Computed values

compound	symmetry	system	method	remark	result
PdHgBr4	P21/c	-	HSE06 hybrid DFT	-	calculated single-layer band gap 2.53 eV
MgW0.9Mo0.1O4	P2/c	random alloy	r2SCAN meta-GGA	-	formation energy per atom -2.64 eV per atom
(Cu0.625P0.375)2O	Pn-3m	configurationally random alloy	r2SCAN meta-GGA	The cell didn't keep the structure that is given, since its atoms moved up to 3.6 Å from their sites and it was strained by 7%, so its values are those of a distorted form	mixing enthalpy ΔH_mix -394.0 meV per atom; regular-solution interaction parameter -2.522 eV per shared site; theoretical density 4.57 g/cm3; excess volume relative to Vegard's law 8.9 %
GaAs	-	diffusion of the B_Ga-V_Ga complex, triply negative	CCSD(T) embedded in RPA+	this method missed its lab check	migration energy barrier for 3D percolation 3.00 eV
Cd3SeS2	Fdd2	Cd-site Li (LiCd), 16b site (0.01, 0.42, 0.51)	HSE06 hybrid DFT	further charges may be stable	(1-/1+) transition level above the valence band 0.23 eV; (1-/1+) transition level below the conduction band 1.66 eV
Ruddlesden-Popper Fe2Sr3O6	-	(1 0 3) facet, Sr termination above 2 O	r2SCAN+U	-	surface energy 1.18 J m⁻²
perovskite ZrBaS3	-	(0 1 0) facet, BaS termination above S, from the bulk band edges	r2SCAN+rVV10	-	E_vac − E_VBM 4.28 eV
In2Bi2Te5	P-3m1	(10-11) facet, a half layer of Te termination above Te and Te	r2SCAN+rVV10	-	workfunction 4.72 eV